Calculations on As1 Ge1 Na1 (space group R3m) (temperature: 300, doping: 20) with a relaxation time of 10 fs in r2SCAN with spin-orbit coupling yield a peak power factor with electrons at 300 K for 10 fs of 15.1 μW/(cm K²) and a peak power factor with holes at 300 K for 10 fs of 14.9 μW/(cm K²).